Computed values

MgNb5Ru6 (Immm) was studied in r²SCAN, where its Nb 4d projected DOS at the Fermi level (states/eV per Nb atom) equals 0.74 and its Ru 4d projected DOS at the Fermi level (states/eV per Ru atom) equals 0.62.

orthorhombic Ga6InMg5 (Immm) was studied in r²SCAN, where its In 5s projected DOS at the Fermi level (states/eV per In atom) equals 0.15, its In 5p projected DOS at the Fermi level (states/eV per In atom) equals 0.25, its Ga 4s projected DOS at the Fermi level (states/eV per Ga atom) equals 0.099 and its Ga 4p projected DOS at the Fermi level (states/eV per Ga atom) equals 0.39.

tetragonal Al3CuPd12 (P4/mmm) was studied in r²SCAN, where its Pd 4d projected DOS at the Fermi level (states/eV per Pd atom) equals 0.86, its Cu 3d projected DOS at the Fermi level (states/eV per Cu atom) equals 0.33 and its Al 3p projected DOS at the Fermi level (states/eV per Al atom) equals 0.15.

Within r²SCAN, cubic Zn2MgCe (Fm-3m) is found to have a Ce 5d projected DOS at the Fermi level (states/eV per Ce atom) of 0.75, a Ce 4f projected DOS at the Fermi level (states/eV per Ce atom) of 1.30 and a Zn 3d projected DOS at the Fermi level (states/eV per Zn atom) of 0.008.